Relaxed structures from a DFT study of F on C's site at the C core of the Frank partial of vacancy type in SiC (P63mc)

They can include metastable forms and reference structures, such as a clean host or a free molecule. Learned potentials proposed many of the starting structures, and made any amorphous part.

The defect in the dipole's cell (C359FSi360, charge +1), relaxed in r2SCAN:
720
Lattice="15.9459 -19.0004 0.0069 16.0182 19.0004 0.1043 0 0 12.3107" pbc="T T T"
Si 21.265 -10.881 0.046
C 15.935 -9.074 0.033
Si 19.473 -8.433 0.05
C 14.194 -6.488 0.046
C 10.694 -3.697 0.049
F 6.603 -0.229 0.046
C 21.252 -8.994 0.053
C 19.48 -6.546 0.07
Si 15.982 -5.929 0.064
Si 21.235 -5.864 0.074
C 16.027 -4.059 0.096
C 21.251 -3.998 0.092
Si 17.792 -3.437 0.104
Si 12.543 -3.33 0.088
C 17.868 -1.564 0.142
Si 16.128 -0.934 0.147
Si 21.357 -0.914 0.147
C 8.973 2.89 0.112
C 14.292 3.411 0.146
C 19.492 3.421 0.15
Si 10.729 3.755 0.138
Si 21.248 3.986 0.144
Si 16.032 4.056 0.142
C 10.688 5.612 0.106
Si 7.123 5.755 0.062
C 21.276 5.848 0.107
C 16.01 5.93 0.117
Si 12.459 6.379 0.11
Si 17.77 6.568 0.113
C 7.128 7.659 0.063
C 12.469 8.257 0.092
C 17.768 8.461 0.092
Si 10.661 8.687 0.083
Si 15.991 9.077 0.09
C 10.664 10.567 0.065
C 12.653 -1.503 0.151
Si 10.929 -0.865 0.177
C 10.989 0.918 0.239
C 16.122 0.931 0.179
Si 19.539 1.55 0.214
Si 14.386 1.552 0.185
C 21.275 0.916 0.299
Si 9.154 1.03 0.27
C 25.26 0.459 1.348
Si 0.779 0.325 1.445
C 16.783 -16.753 1.484
C 18.619 -14.2 1.53
C 13.234 -14.039 1.509
Si 15.032 -13.488 1.522
C 15.042 -11.57 1.548
C 9.732 -11.103 1.523
Si 13.287 -10.824 1.541
C 7.947 -8.397 1.511
Si 11.516 -8.151 1.541
C 6.163 -5.702 1.499
Si 7.981 -5.311 1.505
C 8.002 -3.39 1.47
C 2.618 -2.906 1.467
Si 4.426 -2.306 1.483
Si 24.227 -1.103 1.539
C 4.376 -0.346 1.468
Si 6.098 0.358 1.531
Si 27.185 0.53 1.485
C 6.299 2.297 1.533
Si 2.661 2.881 1.487
Si 20.405 -13.513 1.553
C 20.402 -11.587 1.576
Si 18.607 -10.994 1.566
C 18.598 -9.096 1.583
C 13.265 -8.93 1.556
C 23.924 -8.744 1.601
Si 16.83 -8.456 1.578
Si 22.118 -8.303 1.597
C 16.843 -6.567 1.601
C 22.117 -6.435 1.61
C 11.517 -6.264 1.553
Si 18.609 -5.936 1.611
Si 13.34 -5.831 1.586
Si 23.865 -5.709 1.601
C 18.644 -4.063 1.637
C 13.39 -3.98 1.623
C 23.843 -3.889 1.598
Si 15.178 -3.416 1.638
Si 20.395 -3.404 1.639
Si 9.829 -3.024 1.604
Si 25.497 -2.975 1.594
C 29.109 -2.933 1.573
C 30.889 -0.307 1.55
C 27.366 2.519 1.569
Si 29.187 3.025 1.585
Si 8.037 3.317 1.635
Si 23.878 3.796 1.579
C 8.022 5.223 1.618
C 23.934 5.644 1.592
Si 25.755 5.998 1.607
Si 9.777 6.104 1.638
Si 20.414 6.502 1.644
C 9.797 7.985 1.623
Si 7.982 8.38 1.604
C 15.123 8.422 1.633
C 20.417 8.386 1.626
Si 23.995 8.71 1.615
Si 13.329 8.943 1.628
Si 18.653 9.069 1.629
C 13.32 10.843 1.608
C 18.639 10.97 1.614
Si 11.51 11.301 1.602
Si 22.198 11.384 1.617
Si 16.854 11.629 1.609
C 11.496 13.216 1.591
C 16.837 13.553 1.592
Si 13.216 14.089 1.585
Si 18.627 14.168 1.596
Si 14.968 16.755 1.565
C 15.26 -1.551 1.678
C 20.488 -1.543 1.679
Si 13.529 -0.913 1.692
Si 18.729 -0.937 1.685
C 13.544 0.928 1.722
C 18.694 0.927 1.741
Si 16.957 1.562 1.716
C 11.672 3.319 1.682
C 16.895 3.438 1.683
C 22.093 3.358 1.688
Si 13.406 3.989 1.679
Si 18.641 4.053 1.684
C 13.37 5.841 1.653
C 18.64 5.929 1.655
Si 15.125 6.535 1.652
C 9.911 -1.188 1.764
Si 11.797 1.502 1.758
Si 22.168 1.512 1.877
C 8.716 -0.067 1.964
C 7.256 -0.571 2.583
Si 24.479 1.273 2.834
Si 7.154 -2.51 2.935
C 14.04 -16.693 3.016
Si 15.87 -16.097 3.03
C 8.84 -5.975 3.046
Si 5.304 -4.962 3.032
C 5.333 -3.012 3
C 1.672 -0.326 2.999
C 28.059 -0.271 3.048
Si 3.476 0.314 2.999
C 3.561 2.246 3.036
C 15.914 -14.173 3.058
Si 17.711 -13.553 3.074
Si 12.383 -13.3 3.052
C 17.717 -11.635 3.099
C 12.385 -11.386 3.076
Si 15.942 -10.969 3.092
Si 21.263 -10.88 3.124
Si 10.64 -10.576 3.066
C 15.935 -9.073 3.11
C 21.251 -8.994 3.131
C 10.604 -8.683 3.075
Si 14.179 -8.366 3.102
Si 19.472 -8.432 3.128
Si 24.798 -8.037 3.141
Si 8.853 -7.874 3.055
C 14.193 -6.487 3.123
C 19.479 -6.545 3.148
C 24.8 -6.167 3.139
Si 15.981 -5.928 3.141
Si 10.668 -5.581 3.098
Si 26.521 -5.266 3.136
C 10.705 -3.715 3.136
Si 22.99 -3.315 3.136
C 26.492 -3.336 3.13
Si 28.156 -2.333 3.107
C 23.154 -1.419 3.11
Si 29.955 0.355 3.087
Si 5.369 2.947 3.07
C 24.698 3.091 3.097
Si 26.544 3.322 3.118
C 5.373 4.887 3.095
C 26.602 5.245 3.142
Si 7.115 5.757 3.145
Si 23.075 6.323 3.143
C 7.126 7.66 3.141
C 10.663 10.566 3.142
Si 14.172 11.552 3.145
C 14.145 13.493 3.128
C 19.524 13.501 3.133
Si 15.922 14.185 3.128
C 15.895 16.114 3.11
Si 17.708 16.748 3.111
Si 21.235 -5.864 3.151
C 16.026 -4.058 3.171
C 21.251 -3.998 3.17
Si 17.792 -3.437 3.18
Si 12.549 -3.336 3.169
C 17.866 -1.564 3.216
C 12.677 -1.511 3.237
Si 16.126 -0.934 3.219
Si 21.357 -0.914 3.224
C 16.117 0.93 3.249
C 8.978 2.865 3.187
C 14.292 3.41 3.219
C 19.493 3.42 3.226
Si 10.731 3.749 3.211
Si 21.249 3.986 3.222
Si 16.031 4.055 3.217
C 10.687 5.607 3.183
C 21.276 5.848 3.185
C 16.01 5.929 3.194
Si 12.458 6.377 3.187
Si 17.77 6.568 3.191
C 23.077 8.198 3.153
C 12.468 8.255 3.17
C 17.768 8.461 3.171
Si 10.66 8.685 3.16
Si 21.32 8.944 3.164
Si 15.99 9.076 3.168
C 21.301 10.836 3.156
C 15.973 10.98 3.151
Si 19.534 11.577 3.151
Si 10.965 -0.873 3.276
C 11.02 0.914 3.325
Si 19.54 1.55 3.29
Si 14.379 1.55 3.252
C 21.276 0.915 3.376
Si 9.2 1.019 3.414
Si 6.316 0.261 4.359
C 25.259 0.459 4.427
C 7.995 -3.319 4.494
C 2.62 -2.903 4.542
Si 4.442 -2.305 4.531
C 4.464 -0.351 4.47
Si 0.761 0.325 4.54
C 16.772 -16.752 4.571
C 18.612 -14.194 4.614
C 13.234 -14.039 4.587
Si 15.032 -13.489 4.602
Si 20.398 -13.505 4.64
C 15.043 -11.57 4.626
C 9.732 -11.101 4.601
Si 18.605 -10.992 4.646
Si 13.287 -10.824 4.619
C 13.267 -8.931 4.634
C 7.944 -8.396 4.59
Si 11.518 -8.151 4.621
C 11.521 -6.268 4.635
C 6.165 -5.681 4.568
Si 7.968 -5.232 4.556
Si 24.226 -1.104 4.617
C 30.879 -0.307 4.637
Si 27.185 0.53 4.565
C 6.335 2.3 4.577
C 27.366 2.519 4.648
Si 2.647 2.888 4.579
Si 14.964 16.754 4.647
C 20.399 -11.581 4.657
C 18.596 -9.094 4.661
C 23.924 -8.743 4.678
Si 16.829 -8.455 4.656
Si 22.117 -8.302 4.675
C 16.842 -6.566 4.678
C 22.117 -6.435 4.687
Si 18.609 -5.935 4.689
Si 13.342 -5.832 4.665
Si 23.865 -5.709 4.679
C 18.643 -4.063 4.714
C 13.396 -3.983 4.703
C 23.843 -3.889 4.676
Si 15.182 -3.417 4.716
Si 20.395 -3.404 4.716
Si 9.818 -3.01 4.679
Si 25.497 -2.975 4.672
C 29.107 -2.934 4.652
Si 29.187 3.025 4.665
Si 8.037 3.317 4.704
Si 23.878 3.797 4.657
C 8.027 5.224 4.692
C 23.934 5.644 4.67
C 13.372 5.842 4.729
C 18.641 5.929 4.733
Si 25.755 5.999 4.685
Si 9.778 6.103 4.714
Si 15.126 6.537 4.729
Si 20.414 6.503 4.722
C 9.797 7.985 4.7
Si 7.982 8.381 4.681
C 15.123 8.423 4.711
C 20.416 8.386 4.705
Si 23.994 8.713 4.694
Si 13.329 8.943 4.705
Si 18.654 9.072 4.706
C 13.319 10.843 4.686
C 18.64 10.973 4.691
Si 11.51 11.301 4.68
Si 22.202 11.404 4.69
Si 16.856 11.631 4.687
C 11.495 13.216 4.669
C 16.839 13.554 4.669
Si 13.215 14.088 4.664
Si 18.632 14.17 4.669
C 15.274 -1.553 4.756
C 20.488 -1.544 4.755
C 9.947 -1.179 4.848
Si 13.549 -0.914 4.772
Si 18.729 -0.937 4.76
C 13.563 0.927 4.8
C 18.695 0.927 4.815
Si 11.823 1.508 4.837
Si 16.959 1.561 4.788
C 11.679 3.323 4.755
C 16.896 3.438 4.758
C 22.092 3.358 4.765
Si 13.412 3.991 4.753
Si 18.642 4.053 4.76
Si 22.167 1.512 4.955
C 8.759 -0.068 5.081
C 7.287 -0.561 5.677
Si 24.478 1.273 5.912
Si 7.179 -2.507 5.988
Si 3.554 0.312 6.043
C 14.039 -16.692 6.098
Si 15.87 -16.096 6.114
C 15.913 -14.172 6.139
Si 12.382 -13.299 6.13
Si 10.639 -10.573 6.143
Si 8.849 -7.856 6.125
C 8.833 -5.952 6.106
Si 5.31 -4.951 6.099
C 5.346 -3.004 6.066
C 1.713 -0.323 6.062
C 28.058 -0.27 6.13
C 3.584 2.242 6.104
Si 5.398 2.923 6.127
Si 17.711 -13.553 6.156
C 17.717 -11.635 6.179
C 12.384 -11.384 6.153
Si 15.942 -10.968 6.171
Si 21.263 -10.878 6.203
C 15.935 -9.073 6.188
C 21.251 -8.992 6.209
C 10.601 -8.679 6.153
Si 14.179 -8.366 6.18
Si 19.472 -8.431 6.206
Si 24.798 -8.036 6.219
C 14.195 -6.488 6.202
C 19.479 -6.544 6.225
C 24.8 -6.166 6.217
Si 15.982 -5.929 6.22
Si 21.234 -5.864 6.229
Si 10.664 -5.573 6.172
Si 26.521 -5.266 6.214
C 21.251 -3.998 6.247
C 10.71 -3.709 6.211
Si 12.552 -3.335 6.245
Si 22.989 -3.315 6.214
C 26.493 -3.336 6.209
Si 28.156 -2.333 6.186
C 23.153 -1.419 6.188
Si 29.955 0.356 6.171
C 24.698 3.091 6.175
Si 26.544 3.322 6.196
C 5.381 4.88 6.166
C 26.602 5.246 6.22
Si 7.116 5.759 6.217
Si 23.074 6.324 6.221
C 7.126 7.662 6.216
C 23.076 8.199 6.23
C 12.469 8.257 6.247
C 17.768 8.462 6.248
Si 10.661 8.687 6.237
Si 21.321 8.949 6.239
Si 15.992 9.078 6.246
C 10.663 10.567 6.22
C 21.304 10.842 6.23
C 15.974 10.982 6.228
Si 14.174 11.554 6.222
Si 19.537 11.582 6.226
C 14.147 13.495 6.205
C 19.529 13.505 6.209
Si 15.926 14.188 6.205
C 15.902 16.118 6.187
Si 17.721 16.752 6.185
C 16.028 -4.059 6.251
Si 17.793 -3.437 6.259
C 17.873 -1.565 6.295
C 12.697 -1.51 6.314
Si 10.994 -0.863 6.35
Si 16.134 -0.935 6.298
Si 21.356 -0.914 6.302
C 16.131 0.929 6.325
Si 14.4 1.552 6.326
C 8.994 2.871 6.258
C 14.298 3.412 6.295
C 19.491 3.42 6.304
Si 10.742 3.754 6.285
Si 21.248 3.986 6.3
Si 16.036 4.057 6.294
C 10.691 5.61 6.258
C 21.276 5.847 6.263
C 16.012 5.931 6.271
Si 12.461 6.38 6.264
Si 17.771 6.569 6.268
C 11.052 0.925 6.402
Si 19.537 1.549 6.367
C 21.274 0.915 6.453
Si 9.233 1.03 6.505
Si 6.36 0.246 7.385
C 4.509 -0.355 7.531
C 25.258 0.459 7.505
C 16.788 -16.752 7.648
C 6.167 -5.678 7.643
Si 7.971 -5.227 7.624
C 8.005 -3.32 7.573
C 2.632 -2.9 7.617
Si 4.457 -2.303 7.592
Si 0.8 0.325 7.614
Si 27.184 0.53 7.643
C 6.362 2.294 7.643
C 18.621 -14.201 7.691
C 13.233 -14.038 7.665
Si 15.031 -13.487 7.68
Si 20.408 -13.514 7.715
C 15.042 -11.569 7.705
C 20.402 -11.586 7.735
C 9.731 -11.101 7.679
Si 18.608 -10.994 7.723
Si 13.286 -10.823 7.697
C 18.597 -9.095 7.739
C 13.265 -8.93 7.712
Si 16.829 -8.456 7.734
C 7.946 -8.39 7.663
Si 11.516 -8.149 7.697
C 11.518 -6.264 7.712
Si 13.34 -5.832 7.743
Si 9.826 -3.004 7.747
Si 25.496 -2.975 7.75
C 29.112 -2.932 7.73
Si 24.226 -1.104 7.695
C 30.899 -0.305 7.713
C 27.365 2.52 7.726
Si 2.671 2.877 7.654
Si 29.186 3.026 7.743
Si 23.877 3.797 7.734
C 23.933 5.644 7.748
C 11.497 13.217 7.747
C 16.843 13.557 7.746
Si 13.217 14.09 7.741
Si 18.638 14.174 7.742
Si 14.973 16.757 7.725
C 23.924 -8.742 7.756
Si 22.117 -8.302 7.753
C 16.842 -6.566 7.756
C 22.117 -6.434 7.765
Si 18.609 -5.935 7.767
Si 23.865 -5.708 7.757
C 18.644 -4.063 7.793
C 13.394 -3.982 7.783
C 23.843 -3.888 7.754
Si 15.183 -3.417 7.795
Si 20.395 -3.404 7.794
C 15.282 -1.555 7.836
C 20.488 -1.543 7.835
Si 18.729 -0.938 7.84
Si 8.051 3.333 7.768
C 11.694 3.333 7.829
C 16.894 3.438 7.839
C 22.092 3.358 7.843
Si 13.422 3.998 7.83
Si 18.641 4.053 7.839
C 8.03 5.235 7.763
C 13.378 5.847 7.806
C 18.641 5.93 7.81
Si 25.754 6 7.762
Si 9.782 6.109 7.789
Si 15.13 6.539 7.806
Si 20.414 6.503 7.799
C 9.798 7.989 7.777
Si 7.983 8.382 7.758
C 15.125 8.425 7.788
C 20.417 8.387 7.78
Si 23.995 8.716 7.769
Si 13.331 8.945 7.782
Si 18.655 9.074 7.783
C 13.32 10.845 7.764
C 18.642 10.975 7.768
Si 11.511 11.302 7.757
Si 22.203 11.408 7.764
Si 16.857 11.633 7.764
C 9.974 -1.173 7.906
Si 13.56 -0.913 7.851
C 13.594 0.928 7.871
C 18.694 0.927 7.896
Si 11.869 1.521 7.899
Si 16.958 1.561 7.87
Si 22.165 1.512 8.032
C 8.796 -0.066 8.143
C 7.349 -0.56 8.709
Si 7.172 -2.498 9.043
Si 24.477 1.273 8.99
C 5.354 -3.006 9.139
C 1.751 -0.323 9.144
Si 3.632 0.299 9.13
C 14.043 -16.691 9.173
Si 15.875 -16.097 9.187
C 15.915 -14.172 9.215
Si 17.714 -13.555 9.23
Si 12.382 -13.299 9.207
C 12.384 -11.384 9.231
Si 15.943 -10.969 9.248
Si 10.639 -10.574 9.22
C 10.601 -8.68 9.23
Si 8.851 -7.863 9.2
C 8.836 -5.957 9.178
Si 10.666 -5.57 9.249
Si 5.312 -4.952 9.17
C 28.061 -0.269 9.205
Si 29.962 0.357 9.244
C 3.612 2.234 9.184
Si 5.428 2.907 9.199
C 5.393 4.871 9.244
C 17.718 -11.636 9.256
Si 21.265 -10.88 9.28
C 15.935 -9.073 9.266
C 21.251 -8.993 9.287
Si 14.179 -8.366 9.258
Si 19.473 -8.432 9.283
Si 24.799 -8.036 9.296
C 14.194 -6.487 9.28
C 19.479 -6.545 9.303
C 24.8 -6.166 9.294
Si 15.982 -5.929 9.298
Si 21.235 -5.863 9.307
Si 26.521 -5.265 9.292
C 16.027 -4.059 9.33
C 21.251 -3.998 9.326
C 10.699 -3.702 9.293
Si 17.793 -3.437 9.338
Si 12.549 -3.332 9.324
Si 22.989 -3.315 9.292
C 26.493 -3.335 9.286
Si 28.158 -2.332 9.262
C 23.153 -1.419 9.266
C 9.021 2.917 9.32
C 24.697 3.091 9.253
Si 26.543 3.323 9.274
C 26.601 5.246 9.298
C 10.7 5.622 9.335
Si 7.122 5.761 9.293
C 21.276 5.848 9.34
C 16.011 5.93 9.35
Si 23.074 6.324 9.298
Si 12.466 6.385 9.341
Si 17.771 6.569 9.346
C 7.128 7.663 9.294
C 23.077 8.2 9.306
C 12.472 8.26 9.325
C 17.768 8.462 9.325
Si 10.663 8.688 9.314
Si 21.32 8.947 9.314
Si 15.992 9.079 9.324
C 10.664 10.568 9.297
C 21.303 10.84 9.304
C 15.975 10.983 9.306
Si 14.175 11.555 9.3
Si 19.537 11.582 9.303
C 14.15 13.497 9.283
C 19.532 13.506 9.286
Si 15.93 14.191 9.281
C 15.912 16.12 9.265
Si 17.738 16.755 9.262
C 17.871 -1.564 9.376
C 12.701 -1.51 9.391
Si 10.999 -0.854 9.412
Si 16.132 -0.935 9.381
Si 21.356 -0.914 9.38
C 11.117 0.931 9.447
C 16.125 0.93 9.411
Si 19.537 1.549 9.447
Si 14.392 1.552 9.416
C 14.293 3.412 9.379
C 19.491 3.42 9.383
Si 10.757 3.772 9.358
Si 21.248 3.986 9.377
Si 16.033 4.057 9.375
C 21.274 0.915 9.532
Si 9.335 1.109 9.513
Si 6.778 0.311 10.459
C 4.6 -0.369 10.636
C 25.26 0.459 10.582
C 16.79 -16.753 10.719
C 13.234 -14.038 10.742
C 7.946 -8.394 10.741
C 6.164 -5.691 10.721
Si 7.978 -5.284 10.702
C 7.988 -3.331 10.662
C 2.647 -2.899 10.699
Si 4.479 -2.285 10.661
Si 0.798 0.324 10.678
Si 27.186 0.53 10.719
C 6.423 2.308 10.724
Si 2.673 2.877 10.719
C 18.623 -14.201 10.765
Si 15.032 -13.488 10.755
Si 20.411 -13.517 10.786
C 15.042 -11.57 10.781
C 20.404 -11.588 10.811
C 9.732 -11.102 10.756
Si 18.609 -10.995 10.8
Si 13.287 -10.824 10.774
C 18.598 -9.096 10.816
C 13.265 -8.93 10.79
C 23.925 -8.743 10.834
Si 16.83 -8.456 10.811
Si 22.118 -8.302 10.83
Si 11.516 -8.15 10.774
C 16.843 -6.567 10.834
C 22.117 -6.435 10.843
C 11.517 -6.265 10.788
Si 18.609 -5.936 10.845
Si 13.34 -5.831 10.821
Si 23.865 -5.708 10.834
C 23.843 -3.889 10.831
Si 9.813 -2.983 10.823
Si 25.497 -2.975 10.827
C 29.112 -2.932 10.806
Si 24.227 -1.103 10.773
C 30.899 -0.305 10.784
C 27.366 2.52 10.803
Si 29.187 3.026 10.819
Si 8.071 3.35 10.848
Si 23.877 3.797 10.812
C 8.041 5.244 10.841
C 23.933 5.644 10.825
Si 25.754 5.999 10.84
Si 7.984 8.381 10.836
Si 23.995 8.712 10.846
C 13.32 10.844 10.842
C 18.641 10.972 10.844
Si 11.511 11.302 10.835
Si 22.2 11.391 10.841
Si 16.856 11.633 10.841
C 11.497 13.217 10.824
C 16.845 13.557 10.824
Si 13.217 14.09 10.818
Si 18.638 14.176 10.816
Si 14.974 16.757 10.798
C 18.644 -4.063 10.871
C 13.391 -3.981 10.861
Si 15.18 -3.416 10.873
Si 20.395 -3.404 10.872
C 15.271 -1.553 10.918
C 20.488 -1.543 10.913
C 9.893 -1.128 10.933
Si 13.545 -0.912 10.933
Si 18.729 -0.937 10.919
C 11.675 3.326 10.92
C 16.894 3.438 10.917
C 22.092 3.358 10.921
Si 13.411 3.993 10.914
Si 18.641 4.053 10.917
C 13.373 5.844 10.886
C 18.64 5.93 10.888
Si 9.786 6.112 10.868
Si 15.127 6.537 10.885
Si 20.414 6.502 10.876
C 9.8 7.991 10.855
C 15.124 8.424 10.866
C 20.417 8.386 10.858
Si 13.331 8.945 10.861
Si 18.654 9.071 10.86
C 8.736 0.116 11.011
C 13.567 0.929 10.967
C 18.694 0.927 10.976
Si 11.829 1.511 11.001
Si 16.957 1.562 10.951
Si 22.166 1.512 11.11
Si 24.479 1.273 12.066
C 14.042 -16.692 12.248
C 5.33 -3.011 12.244
Si 7.145 -2.979 12.228
C 1.726 -0.325 12.209
Si 3.58 0.304 12.176
C 3.599 2.236 12.25
Si 15.874 -16.097 12.259
C 15.915 -14.173 12.29
Si 17.713 -13.555 12.304
Si 12.383 -13.3 12.284
C 17.718 -11.637 12.332
C 12.385 -11.386 12.308
Si 15.943 -10.969 12.325
Si 10.64 -10.576 12.298
C 10.603 -8.683 12.307
Si 14.179 -8.366 12.335
Si 8.853 -7.873 12.281
C 8.835 -5.969 12.267
Si 10.664 -5.572 12.323
Si 5.291 -5.027 12.263
Si 28.158 -2.332 12.339
C 23.154 -1.419 12.343
C 28.061 -0.27 12.28
Si 29.96 0.356 12.317
Si 5.413 2.91 12.264
C 24.698 3.091 12.33
C 5.392 4.868 12.318
C 15.907 16.118 12.341
Si 17.729 16.752 12.333
Si 24.798 -8.037 12.374
C 24.8 -6.167 12.372
Si 26.521 -5.266 12.369
Si 22.99 -3.315 12.369
C 26.493 -3.336 12.363
Si 26.544 3.322 12.351
C 26.602 5.245 12.375
Si 23.075 6.323 12.376
C 23.077 8.199 12.384
Si 21.32 8.942 12.394
C 21.301 10.837 12.384
C 15.975 10.981 12.383
Si 14.174 11.554 12.377
Si 19.53 11.566 12.382
C 14.148 13.495 12.36
C 19.514 13.496 12.367
Si 15.927 14.188 12.359
